r²SCAN+rVV10 gives N on Se's site beside N on Se's site in the same plane in free-standing monolayer 2H-WSe2 (remark: not checked against measurements) an E_b (positive if bound) for neutral pair from neutral constituents of 0.25 eV.